We ran rev-vdW-DF2 on monoclinic ZrNbSn2Se8 (zirconium niobium tin selenide) (space group Pm) and found that its E_form is -0.67 eV/atom.